Computed values

We ran DFT (PBE) on YbI2 in Cmce, No. 64 and found that its atomic volume is 46.9 Å³/atom.